HCOO adsorbed on Mo(110) with a precoverage of 1.7 (CH3)3CN nm⁻² (surface cell area 1.75 nm²) was studied in rev-vdW-DF2, where its net atoms-in-molecules (AIM) charge of the adsorbate equals -1.32 e, its adsorption-induced work function change equals -0.07 eV and its highest harmonic vibrational frequency of the adsorbate equals 3001 cm^-1.
Within rev-vdW-DF2, HCOOH* on dmbd-precovered Ru(0001) (1.3 dmbd/nm²) (1.59 nm² cell, dmbd: 2,3-dimethylbutadiene) is found to have a net atoms-in-molecules (AIM) charge of the adsorbate of -0.11 e, an adsorption-induced work function change of -0.18 eV and a highest harmonic vibrational frequency of the adsorbate of 2979 cm^-1.
SiH2I(ads) on Mo3Si(110) with Si termination and a precoverage of 8.9 Si/nm² (surface cell area 1.35 nm²) was studied in rev-vdW-DF2, where its net atoms-in-molecules (AIM) charge of the adsorbate equals -0.32 e, its adsorption-induced work function change equals 0.12 eV and its highest harmonic vibrational frequency of the adsorbate equals 2061 cm^-1.
Within rev-vdW-DF2, W(CH3) adsorbed on (112)-oriented, Si-terminated tetragonal WSi2 after predeposition of 14.5 Si atoms per nm² (surface cell area 1.24 nm²) (remark: the surface itself rearranges; the search may have missed a lower arrangement of the layer) is found to have a net atoms-in-molecules (AIM) charge of the adsorbate of 0.14 e, an adsorption-induced work function change of -0.01 eV and a highest harmonic vibrational frequency of the adsorbate of 2993 cm^-1.